Q: What does HSE06 give for an interstitial palladium atom in diamond cubic Si (Fd$\bar{3}$m, #227) (electrically neutral) (remark: rough, as an atom is too loosely held to be harmonic)?
A: The isotropic on-site force constant of Pd is 3.1 eV/Å².